DFT results

compound, system, theory, remark, result
B in place of one Mo atom 5.0 Å below the Si-terminated tetragonal MoSi2(112) surface, B relaxes off the site, RPBE on rescaled rev-vdW-DF2 geometries, "the same calculation in rev-vdW-DF2 missed its lab check on pure metals; metastable, as the impurity lies lower away from the site", E_form(B_Mo) with respect to BH₃(g) − 3/2 H₂(g) and solid Mo 4.22 eV
single Al_Si defect 4.4 Å beneath the Si-terminated t-WSi₂(112) surface, -, RPBE on rescaled rev-vdW-DF2 geometries, the same calculation in rev-vdW-DF2 missed its lab check on pure metals, "substitution energy E_sub (Al on the Si site, elemental solid reference states) 0.19 eV"
one hafnium atom incorporated on the aluminum sublattice in the outermost plane of the aluminum-terminated (110) face of Al₃Ti, -, RPBE on rescaled rev-vdW-DF2 geometries, the same calculation in rev-vdW-DF2 missed its lab check on pure metals, "substitution energy E_sub (Hf on the Al site, elemental solid reference states) 1.19 eV; energy of segregation from the corresponding site 5.4 Å deep to this site (negative if favorable) 0.08 eV"
substitutional Ge at the Ti site 1.8 Å below the Si-terminated C54-TiSi₂(111) surface, "cell edges a₀ < b₀ < c₀, Ge sits off the site in the optimized structure", rev-vdW-DF2, this method missed its lab check on pure metals; the clean surface is partly reconstructed, "substitution energy E_sub (Ge on the Ti site, elemental solid reference states) 2.97 eV; energy of segregation from the corresponding site 4.7 Å deep to this site (negative if favorable) -1.30 eV"
Al/Co-terminated CoAl(110) with one outermost Al atom replaced by Br, bromine relaxes away from the ideal site, r2SCAN+rVV10 on rescaled rev-vdW-DF2 geometries, the same calculation in rev-vdW-DF2 missed its lab check on pure metals; the slab may have a lower magnetic state, "E_sub (Br from HBr(g) − ½H₂(g), Al to Al(s)) 1.11 eV; energy of segregation from the corresponding site 4.1 Å deep to this site (negative if favorable) -5.23 eV"
Al(111) with one Al atom 4.7 Å below the surface replaced by Ti, -, RPBE on rescaled rev-vdW-DF2 geometries, the same calculation in rev-vdW-DF2 missed its lab check on pure metals, "substitution energy E_sub (Ti on the Al site, elemental solid reference states) -1.20 eV"
C substituting for one Ru atom in the top layer of the Al/Ru-terminated RuAl(110) surface, carbon relaxes away from the ideal site, rev-vdW-DF2, this method missed its lab check on pure metals, "substitutional incorporation energy (C supplied by gaseous CH₄ minus 2 H₂, displaced Ru going to crystalline Ru) 2.17 eV; energy of segregation from the corresponding site 4.2 Å deep to this site (negative if favorable) -1.73 eV"
B in place of one Si atom 6.1 Å below the Si-terminated CoSi2(111) surface, -, RPBE on rescaled rev-vdW-DF2 geometries, "the same calculation in rev-vdW-DF2 missed its lab check on pure metals; the thin clean slab is slightly more stable with its upper planes slid; a whole plane shifted sideways, so it may depend on the slab's size", E_form(B_Si) with respect to BH₃(g) − 3/2 H₂(g) and solid Si 0.63 eV
one S atom filling a single Mo vacancy 1.5 Å beneath the Si-terminated (110) facet of Mo₃Si, sulfur relaxes away from the ideal site, rev-vdW-DF2, this method missed its lab check on pure metals, "substitution energy of S for Mo (S referenced to gas-phase H₂S minus H₂, Mo to solid Mo) 0.35 eV; energy of segregation from the corresponding site 4.1 Å deep to this site (negative if favorable) -1.17 eV"
Br in place of one Ru atom 4.6 Å below the Ru(10-10) surface, -, r2SCAN+rVV10 on rescaled rev-vdW-DF2 geometries, the same calculation in rev-vdW-DF2 missed its lab check on pure metals, "E_sub (Br from HBr(g) − ½H₂(g), Ru to Ru(s)) 4.67 eV"
Hf in place of one Rh atom in the top plane of the Rh(100) surface, -, BEEF-vdW on rescaled rev-vdW-DF2 geometries, the same calculation in rev-vdW-DF2 missed its lab check on pure metals, "substitution energy E_sub (Hf on the Rh site, elemental solid reference states) -2.35 eV; energy of segregation from the corresponding site 3.7 Å deep to this site (negative if favorable) -0.01 eV"
Ir at an Ta site in a-Ru₃₇Ta₃₇N₂₆, average over sites, r²SCAN, not checked against measurements; a learned potential made the glass; only 2 sites gave a value, substitutional energy with respect to bulk iridium and bulk tantalum 1.91 eV
As in place of one Ni atom 4.0 Å below the ferromagnetic Ni(111) surface, -, rev-vdW-DF2, this method missed its lab check on pure metals, formation energy of substitutional As on the Ni site relative to AsH₃(g) − 3/2 H₂(g) and ferromagnetic Ni(s) -1.27 eV
aluminum substituted for one silicon atom 4.2 Å beneath the silicon-terminated (011) surface of RhSi with the MnP-type structure, lattice constants ordered b < a < c, RPBE on rescaled rev-vdW-DF2 geometries, the same calculation in rev-vdW-DF2 missed its lab check on pure metals, "substitution energy E_sub (Al on the Si site, elemental solid reference states) 0.24 eV"
one N atom filling a single Ni vacancy 0.7 Å beneath the Si-terminated (111) facet of NiSi₂, nitrogen relaxes away from the ideal site, BEEF-vdW on rescaled rev-vdW-DF2 geometries, the same calculation in rev-vdW-DF2 missed its lab check on pure metals, formation energy of substitutional N on the Ni site relative to NH₃(g) − 3/2 H₂(g) and ferromagnetic Ni(s) 2.60 eV
W in place of one Ta atom 4.2 Å below the Si-terminated TaSi2(10-12) surface, -, r2SCAN+rVV10 on rescaled rev-vdW-DF2 geometries, the same calculation in rev-vdW-DF2 missed its lab check on pure metals, "substitution energy E_sub (W on the Ta site, elemental solid reference states) 0.65 eV"
Mo(100) with one Mo atom 4.6 Å below the surface replaced by S, -, rev-vdW-DF2, this method missed its lab check on pure metals, "substitution energy of S for Mo (S referenced to gas-phase H₂S minus H₂, Mo to solid Mo) 1.47 eV"
Ir(111) with one Ir atom 2.2 Å below the surface replaced by Mn, -, BEEF-vdW on rescaled rev-vdW-DF2 geometries, the same calculation in rev-vdW-DF2 missed its lab check on pure metals, formation energy of substitutional Mn with respect to an isolated Mn atom and elemental solid Ir -4.30 eV; energy of segregation from the corresponding site 4.4 Å deep to this site (negative if favorable) -0.34 eV
one silicon atom incorporated on the aluminum sublattice in the outermost plane of the aluminum-terminated (100) face of NiAl, -, RPBE on rescaled rev-vdW-DF2 geometries, the same calculation in rev-vdW-DF2 missed its lab check on pure metals; the clean slab may be magnetic, "substitution energy E_sub (Si on the Al site, elemental solid reference states) 0.30 eV"
Cu(111) with one Cu atom 2.1 Å below the surface replaced by Zn, -, BEEF-vdW on rescaled rev-vdW-DF2 geometries, the same calculation in rev-vdW-DF2 missed its lab check on pure metals, "substitution energy E_sub (Zn on the Cu site, elemental solid reference states) -0.19 eV; energy of segregation from the corresponding site 4.1 Å deep to this site (negative if favorable) 0.02 eV"
substitutional P atom in the top layer of W(110), -, BEEF-vdW on rescaled rev-vdW-DF2 geometries, the same calculation in rev-vdW-DF2 missed its lab check on pure metals, E_form(P_W) with respect to PH₃(g) − 3/2 H₂(g) and solid W -1.31 eV; energy of segregation from the corresponding site 4.4 Å deep to this site (negative if favorable) -2.51 eV
Pt(111) with one Pt atom 4.6 Å below the surface replaced by Sn, -, rev-vdW-DF2, this method missed its lab check on pure metals, "substitution energy E_sub (Sn from solid α-Sn, Pt to solid Pt) -1.27 eV"
one Ge atom filling a single Ta vacancy 1.3 Å beneath the Al-terminated (110) facet of Al₃Ta, germanium relaxes away from the ideal site, r2SCAN+rVV10 on rescaled rev-vdW-DF2 geometries, the same calculation in rev-vdW-DF2 missed its lab check on pure metals, "substitution energy E_sub (Ge on the Ta site, elemental solid reference states) 2.28 eV; energy of segregation from the corresponding site 4.0 Å deep to this site (negative if favorable) -0.47 eV"
Cl in place of one N atom 4.8 Å below the N-terminated ε-TaN(10-11) surface, -, BEEF-vdW on rescaled rev-vdW-DF2 geometries, the same calculation in rev-vdW-DF2 missed its lab check on pure metals, "substitution energy (Cl taken from gaseous HCl minus ½ H2, N returned to gaseous NH3 minus 3/2 H2) 5.80 eV"
one tungsten atom incorporated on the silicon sublattice of NiSi at 2.5 Å below the Ni/Si-terminated (111) face, lattice constants ordered b < a < c, RPBE on rescaled rev-vdW-DF2 geometries, "the same calculation in rev-vdW-DF2 missed its lab check on pure metals; a whole plane shifted sideways, so it may depend on the slab's size", "substitution energy E_sub (W on the Si site, elemental solid reference states) 2.27 eV; energy of segregation from the corresponding site 4.9 Å deep to this site (negative if favorable) -0.59 eV"
one Cu atom replacing one Si atom 1.5 Å under the Si-terminated (011) face of IrSi, lattice constants ordered b < a < c, rev-vdW-DF2, this method missed its lab check on pure metals, "substitution energy E_sub (Cu on the Si site, elemental solid reference states) 2.41 eV; energy of segregation from the corresponding site 4.5 Å deep to this site (negative if favorable) -0.12 eV"
Cl in place of one Si atom 2.1 Å below the Ru/Si-terminated CsCl-type RuSi(110) surface, -, BEEF-vdW on rescaled rev-vdW-DF2 geometries, the same calculation in rev-vdW-DF2 missed its lab check on pure metals, "E_sub (Cl from HCl(g) − ½H₂(g), Si to Si(s)) 4.76 eV; energy of segregation from the corresponding site 4.2 Å deep to this site (negative if favorable) -0.33 eV"
Al on Ru's site in amorphous Ru80P20, mean over sites, r²SCAN, not checked against measurements; a learned potential made the glass, substitutional energy with respect to bulk aluminum and bulk ruthenium -1.30 eV
Ag in place of one Si atom 0.6 Å below the Co/Si-terminated CoSi(100) surface, Ag relaxes off the site, BEEF-vdW on rescaled rev-vdW-DF2 geometries, the same calculation in rev-vdW-DF2 missed its lab check on pure metals; the clean slab may be magnetic, "substitution energy E_sub (Ag on the Si site, elemental solid reference states) 1.98 eV"
Ta in place of one Al atom 4.9 Å below the Al/Sc-terminated Al3Sc(111) surface, -, rev-vdW-DF2, this method missed its lab check on pure metals, "substitution energy E_sub (Ta on the Al site, elemental solid reference states) 1.40 eV"
Sn at an Ta site in a-Ta₅₀C₂₅N₂₅, average over sites, PBEsol on r2SCAN geometries, not checked against measurements; a learned potential made the glass, substitutional energy with respect to bulk tin and bulk tantalum 3.63 eV
P in place of one N atom in the top plane of the TiN(100) surface, phosphorus relaxes away from the ideal site, BEEF-vdW on rescaled rev-vdW-DF2 geometries, the same calculation in rev-vdW-DF2 missed its lab check on pure metals, "substitution energy (P taken from gaseous PH3 minus 3/2 H2, N returned to gaseous NH3 minus 3/2 H2) -0.31 eV; energy of segregation from the corresponding site 4.3 Å deep to this site (negative if favorable) -3.46 eV"